Q: What does r²SCAN+rVV10 give for HfO$_{2}$ in the monoclinic P21/c phase with cation-site fractions of 12.5% Gd and 6.25% Ti and a compensating O-site vacancy fraction of 3.12% (unstressed, disorder represented by a single Hf$_{26}$Gd$_{4}$Ti$_{2}$O$_{62}$ quasirandom cell)?
A: The tr(ε^S)/3 (static, relative) is 18.6, the lowest principal low-frequency permittivity at constant strain, electronic plus ionic is 15.0, the intermediate principal component of the static permittivity tensor (clamped) is 19.1 and the maximum principal value of the clamped static dielectric tensor (constant strain) is 21.6.

Q: What does r²SCAN+rVV10 give for polar orthorhombic (Pca21) Hf0.5Zr0.5O2 with Ge on 6.25% of the cation sites (stress-free, one quasi-random Hf15Zr15Ge2O64 cell)?
A: The tr(ε^S)/3 (static, relative) is 24.4, the low-frequency dielectric constant along [100], the long axis, at constant strain is 19.5, the low-frequency dielectric constant along [010], clamped cell is 26.9 and the κ along the polar axis c (static, fixed strain) is 26.7.

Task: estimate the GGA-PBEsol result for (La, Ta) co-doped monoclinic Hf$_{0.5}$Zr$_{0.5}$O$_{2}$ (P21/c) with 6.25% La and 6.25% Ta on the cation sites (polar-phase (001) in-plane lattice, ε$_{∥}$ = 0%, this phase in its lowest-energy epitaxial orientation, single quasirandom Hf$_{14}$Zr$_{14}$La$_{2}$Ta$_{2}$O$_{64}$ supercell) (remark: not checked against measurements).
Answer: tr(ε^S)/3 (static, relative) 20.9, clamped out-of-plane static dielectric constant with the long axis normal to the film and the 2-fold axis in-plane 17.1, mean high-frequency relative permittivity 5.20, lowest principal low-frequency permittivity at constant strain, electronic plus ionic 16.9, intermediate principal component of the static permittivity tensor (clamped) 22.4 and maximum principal value of the clamped static dielectric tensor (constant strain) 23.4

Task: estimate the GGA-PBEsol result for La-doped rutile TiO$_{2}$ with 1 La replacing Ti and 1 interstitial Li per 8 formula units (most stable configuration found, fully relaxed cell, P1 symmetry, parent rutile axes a ≤ b, monodomain response at 0 K and fixed strain) (remark: the same calculation in r2SCAN+rVV10 missed its lab check; the rutile cell is partly reconstructed; the cell is polar, so this may be a frozen ferroelectric's response; undoped rutile TiO2 comes out much too soft).
Answer: avg. static dielectric constant κ 36.4, zero-frequency relative permittivity along a 27.4, static relative permittivity along the b axis 28.9 and static dielectric tensor component ε$_{cc}$ 53.0